| Crystal | Space group | Case | Functional | Remark | Result |
|---|---|---|---|---|---|
| NiSi | Pnma | neutral Si vacancy, removed Si referred to the pure element | r²SCAN+rVV10 on rescaled r²SCAN geometries | not checked against measurements | ΔEf 1.8 eV |
| clean surface of InGaZnO4 in the amorphous phase | - | Zr atom (bonded to 4 N, and to 2 O of the surface) of intact adsorbed Zr(NMe2)4, at a coverage of 0.86/nm² | r²SCAN+rVV10 | one small patch, and a learned potential made the glass; partly dissociated, with a bond stretched by over 18% | shortest Zr-N bond distance 2.06 Å; max. Zr-N bond distance 2.45 Å; closest Zr–O contact distance to the surface 2.04 Å; max. Zr-O bond length (adsorbate-substrate) 2.29 Å; vertical offset Δz from the highest non-H atom of the pre-adsorption surface 0.5 Å |
| elementary step cyclo[C(CH2CH3)(SiCl)CHCHCHCH]* ⟶ cyclo[C(CH2CH3)(Si)CHCHCHCH]* + Cl* on the Ru/Si-terminated (110) facet of RuSi in the CsCl structure | - | - | harmonic transition-state theory on RPBE//rev-vdW-DF2 | - | log10 of the forward rate coefficient in s⁻¹ at 200 °C 3.6; log10 of the forward rate coefficient in s⁻¹ at 300 °C 5.2; log10 of the forward rate coefficient in s⁻¹ at 400 °C 6.3; log10 kb (s⁻¹ per site, unit coverages) at 300 °C 12.0 |
| wurtzite AlN alloyed with Zn and Zr at 4.17% and 4.17% of the cation sites, respectively | - | zero pressure, one Al44Zn2Zr2N48 SQS | GGA-PBEsol | the same calculation in r2SCAN+rVV10 missed its lab check | kt^2 8.9 % |
| Ru(0001) (clean surface) | - | O atom (bonded to S, and to Ru of the surface; one of 2 alike) of intact adsorbed MeSO3H, at a coverage of 0.99/nm² | r²SCAN+rVV10 | at best metastable, as a reacted form is lower | O-S bond distance 1.45 Å; r(O_ads–Ru_surf) 2.31 Å; vertical offset Δz from the highest non-H atom of the pre-adsorption surface 2.3 Å |
| otherwise H-covered Si(111) | - | reaction CH3* + H* → CH4(g) (recombinative desorption) at two neighbouring top atoms (Si-CH3 and Si-H), 1.15 nm² cell | r²SCAN+rVV10 | its k-points omit Γ, so the gap may be too wide | slab HOMO energy vs. vacuum before reaction -4.85 eV; slab LUMO energy relative to vacuum before the reaction step -3.58 eV |
| gaseous PMe2(iPr) | - | name: isopropyldimethylphosphine | ωB97M-V//ωB97X-D3(BJ) | not checked against measurements | IE_ad 7.64 eV |
| zinc blende indium monophosphide | F-43m | point defect F_i, q = -1, without phonon-carrier scattering | r²SCAN + T-matrix and Boltzmann transport | this method missed its lab check on dopants that give free carriers; the defect's scattering is probably a little low | number density of defects degrading the 300 K lattice thermal conductivity by 10% 9.1e+18 cm^-3; number density of defects degrading the 300 K lattice thermal conductivity by 50% 1.3e+20 cm^-3 |
| β-gallia | C2/m | point defect Fe_Ga, Ga site surrounded by 6 O atoms averaging 2.00 Å away, m_tot(q = 0) = 5 μB, m_tot(q = -1) = 4 μB | r²SCAN | one charge would lose its carrier to a band; the host also self-traps holes; this level is far from its measurements; such values missed their lab check | emission linewidth at 0 K for hole capture by the -1 charge state 0.53 eV |
| the aqueous cleavage of the Hf-O bond of Hf(OH)3-OY(OH)2(H2O) (a cluster model of doped or mixed HfO2) by HCl | - | 3 further explicit waters, etchant at 1 mol/L, its parts already together, a path on which the metal first binds the new group | LC-ωPBE-D3(BJ)/SMD//B3LYP-D4 | this method missed its lab check; the metal has fewer neighbors than in many solids, so may react far more easily than its film; the metal may hold too few waters; ωB97M-V's barriers on metals are below measured ones; forms with a further bridge, which can be much lower, were left out | free energy of activation ΔG_act (25 °C, max. rise from reactants or any prior minimum) 75.6 kJ mol⁻¹; per-bond log10 TST rate (rate in s⁻¹) for 1 M preassociated etchant at T = 25 °C -0.5 |
| e + SnF3Cl → F + SnF2Cl+ + 2e (dissociative ionization, gas phase) | - | - | B2GP-PLYP-D3(BJ)//ωB97X-D3(BJ) | not checked against measurements | thermodynamic threshold (T = 0 K) 14.07 eV |
| β-Ga2O3 (C2/m) with Sn on 4.17% of the Ga sites (1.6×10²¹ cm⁻³) | - | periodic array of neutral dopants, site beside 6 O, at the undoped r2SCAN lattice, site symmetry m, no spin-orbit coupling | TASK on r²SCAN geometries | not checked against measurements; the Fermi level is uncertain | Fermi level relative to the conduction band minimum 1.253 eV |
| neutral Sr atom interacting with a neutral Os atom in vacuum | - | head-on impact, CM-frame energies, lowest electronic state obtained | scalar-relativistic MP2 | not checked against measurements; lacks spin-orbit coupling, which matters here | closest-approach distance at 100 eV 1.167 Å |
| bare W(110) | - | reaction HfCp(NMe2)3 → C11H22HfN3* + H* (by C-H scission; HfCp(NMe2)3 = (cyclopentadienyl)tris(dimethylamido)hafnium) at a full inhibitor layer of butyl(dimethylamino)dimethylsilane (bound by SiMe2(nBu)(NMe2) → SiC8H20N* + ½ H2; 2.0 per nm²), 1.48 nm² cell | rev-vdW-DF2//r²SCAN+rVV10 | not checked against measurements; a product has no bond to the surface, and might desorb | reaction energy with the products still adsorbed, referenced to the separated reactants 0.15 eV |
| Nb adatom on the Si-terminated C40 NbSi2(10-11) surface | - | lowest-energy displacement pattern found for the top atoms in the termination's own unit cell | r²SCAN | this method missed its lab check on pure metals' adatoms; its lowest form is Nb on Si's site plus Si adatom; a lower path may exist; uses lower magnetic states in which it wasn't relaxed; this form of the face wouldn't be stable in equilibrium | Em (∥ [010]) 1.34 eV; total activation energy of diffusion (E_form + E_mig) in the [010] direction, stoichiometric crystal at 300 °C 2.41 eV; migration barrier along [010] relative to the lowest metastable state on the path 1.29 eV; TS energy along [010] relative to the unreconstructed defect 1.19 eV; Em (⊥ [010]) 1.87 eV; E_f + Em, diffusion ⊥ [010], stoichiometric, 300 °C 2.94 eV |
| NbRh | Pmma | r2SCAN structure, axes b < c < a | HSE06 + Boltzmann transport with a constant relaxation time | the same calculation in r2SCAN missed its lab check on Hall coefficients for a constant mean free path | weak-field ordinary Hall coefficient at 295 K with the magnetic field along the a axis 0.881 ×10⁻¹⁰ m³/C; weak-field ordinary Hall coefficient at 295 K with the magnetic field along the b axis 2.00 ×10⁻¹⁰ m³/C; low-field ordinary RH (295 K, H ∥ c) 1.57 ×10⁻¹⁰ m³/C; low-field ordinary Hall constant at 295 K, averaged over field directions (positive if hole-like) 1.49 ×10⁻¹⁰ m³/C |
| diamond-cubic Ge | Fd-3m | B on Ge's site next to interstitial O, in its lowest form at each charge | DD-r²SCAN | - | relaxation volume of the defect with charge -1, electron chemical potential at the VBM -4.0 Å³; relaxation volume (charge state -1, electron reservoir at the CBM) -11.8 Å³; minimum dE_f/dε over defect orientations for biaxial tensile strain in the (001) plane, q = -1, EF at the VBM 13 meV/%; maximum dE_f/dε over defect orientations for biaxial tensile strain in the (001) plane, q = -1, EF at the VBM 29 meV/%; rate of change of the formation energy with uniaxial-stress tensile strain along [110], q = -1, Fermi energy at the valence band edge, lowest value over orientations -42 meV/%; max. dE_f/dε over orientations (uniaxial stress ∥ [110], tensile ε > 0, q = -1, EF = E_VBM) 56 meV/% |
| ZrAl | Cmcm | 0.2 at.% excess Al | PBEsol + transition-state theory with r²SCAN vibrations | the same calculation in r2SCAN missed its lab check on diffusion in compounds; a lower path may exist | Ea of the formula-unit net-transport diffusivity (not tracer) at 300 °C, ∥ a 3.78 eV; log10 Da of whole formula units (Da in cm²/s, net transport along a, not tracer) at 100 °C -53.3; log10 Da of whole formula units (Da in cm²/s, net transport along a, not tracer) at 300 °C -35.6; log10 Da of whole formula units (Da in cm²/s, net transport along a, not tracer) at 400 °C -30.6 |
| C (carbon) | Fd-3m | pure shear stress on the (001) plane in the [110] direction | r²SCAN | this method missed its lab check; in r2SCAN an instability sets in before the peak | theoretical strength in shear τth (first local maximum of the Cauchy stress) 93.7 GPa; τ_ideal/G 0.159 |
| Ni(Me-amd)2 adsorbed on Ni-terminated δ-Ni2Si(100) (axes b < a < c) | - | Me-amd: N,N'-dimethylacetamidinate | optB88-vdW//rev-vdW-DF2 | the same calculation in rev-vdW-DF2 missed its lab check on binding energies | free energy of adsorption with harmonic vibrational contributions at 200 °C and 10 Pa -2.64 eV; free energy of adsorption with harmonic vibrational contributions at 300 °C and 10 Pa -2.28 eV; free energy of adsorption with harmonic vibrational contributions at 400 °C and 10 Pa -1.93 eV |
| perovskite-type CaHfO3 | - | (001)-oriented film under -2% biaxial strain, space group P21/m | r²SCAN+rVV10 | not checked against measurements | effective number of neighbours coordinating hafnium 6; maximum displacement d_max of Hf from its ideal site 0.00 Å; maximum displacement d_max of O from its ideal site 0.66 Å |
| Co (cobalt metal) | P6_3/mmc | O–vacancy complex, ferromagnetic state, vacancies in thermal equilibrium, H2O and H2 partial pressures both 1 bar, provided no compound forms | PBEsol on rescaled RPBE geometries | not checked against measurements | log₁₀ ceq (dissolved O atoms per host atom, T = 100 °C) -45.7; log₁₀ ceq (dissolved O atoms per host atom, T = 400 °C) -25.8; log₁₀ ceq (dissolved O atoms per host atom, T = 800 °C) -16.4 |
| pristine W(110) compared with an amorphous Si3N4 surface carrying 4.3 NH2 and 4.3 NH groups per nm² | - | initial uptake of tetrakis(tert-butoxo)hafnium after the inhibitor (dimethylamino)trimethylsilane (100 Pa; a layer with a one-molecule gap in each cell wherever it stays), p_precursor = 10 Pa | transition-state theory on r²SCAN+rVV10 (no better than guessing on published processes) | this method missed its lab check on sticking probabilities; first steps on ideal surfaces, not a film's selectivity; one patch of a glass that a learned potential made; the slab has a lower form; this approach missed its lab check on selectivity; uptake on W(110) is rough | orders of magnitude by which uptake on W(110) is faster than on Si3N4 at 150 °C -1.3; orders of magnitude by which uptake on W(110) is faster than on Si3N4 at 250 °C -1.9; orders of magnitude by which uptake on W(110) is faster than on Si3N4 at 350 °C -1.6 |
| Sb single atom on defective free-standing 1H-WS2 monolayer with a seven-atom vacancy (1 W + its 6 S neighbours) | - | - | r²SCAN+rVV10 | this method missed its lab check; the empty opening is metastable | E_bind at the most favourable binding site, free-atom reference, positive when bound 7.12 eV; most favourable site energy per Sb atom relative to bulk Sb -4.33 eV; energy of the lowest-energy site referenced to the adatom on the pristine sheet -6.88 eV |